AlMe2Cl adsorbed on α-cristobalite SiO2(101) with 4.9 single silanols per nm², coverage 0.61 per nm², intact / CCSD(T)-corrected RPA+rSE//r²SCAN+rVV10 (remark: not checked against measurements; counts from the monomer, though the vapour can be largely dimers) / E_slab+ads − E_slab − E_ads,free -1.36 eV